Computed values

Calculations on trigonal RuRhCo2 in P3m1 ((0001)-plane biaxial strain: +0.75%) with DFT (PBEsol) yield a net magnetic moment μ of 0.8 μB/atom.
With DFT-LDA, we obtain for BaMoP2O8 in C2/m (+2% uniaxial strain along [001]) a net magnetic moment μ of 0.2 μB/atom.
With DFT (PBE), we obtain for orthorhombic neodymium oxide chloride in Cmme (+1% uniaxial strain parallel to [100]) a net magnetic moment μ of 0.0 μB/atom.
With DFT-LDA, we obtain for tetragonal Ni9Al2Ge in P4/mmm ((100)-plane biaxial strain: +2.25%) a net magnetic moment μ of 0.1 μB/atom.
With r2SCAN meta-GGA, we obtain for Sr2LuV2O7 in I4mm a net magnetic moment μ of 0.0 μB/atom.
Calculations on cubic La2TiCoO6 in Fm-3m with WC yield a net magnetic moment μ of 0.1 μB/atom.
With DFT (PBE), we obtain for TbNi4Si in Cmmm (+1% biaxial strain in the (001) plane, other dimensions held) a net magnetic moment μ of 1.0 μB/atom.
With DFT-LDA, we obtain for tetragonal CsCeO2 in P4/mmm (-1% uniaxial strain parallel to [001]) a net magnetic moment μ of 0.1 μB/atom.
Calculations on monoclinic MgY2CrO6 in P21/c with r2SCAN meta-GGA yield a net magnetic moment μ of 0.2 μB/atom.
Calculations on rhombohedral dimanganese trioxide in R-3c (ferromagnetic order) with r2SCAN meta-GGA yield a net magnetic moment μ of 1.6 μB/atom.
With DFT (PBEsol), we obtain for MnVAsSb in P3m1 (at 2 GPa) a net magnetic moment μ of 0.8 μB/atom.
Calculations on L10 NiFe in P4/mmm (started as Cmmm) with DFT (PBE) yield a net magnetic moment μ of 1.6 μB/atom. In the lab, Fe0.5Ni0.5 (alloy, Fm-3m) shows a saturation moment per atom of 1.56 μB (single crystal, 300 K, disordered, volume magnetization).
Calculations on orthorhombic FeVAs2 in Pmn21 with LDA (VWN) yield a net magnetic moment μ of 0.5 μB/atom.
With DFT (PBE), we obtain for Ru3Ir2Co in P-3m1 (-1.5% uniaxial strain along [0001]) a net magnetic moment μ of 0.2 μB/atom.
Calculations on NiAs-type chromium(II) telluride with r2SCAN meta-GGA yield a net magnetic moment μ of 2.0 μB/atom. As measured, it has a saturation moment per atom of 1.2 μB.
Calculations on monoclinic MnPtNi2 in C2/m with DFT (PBEsol) yield a net magnetic moment μ of 1.3 μB/atom.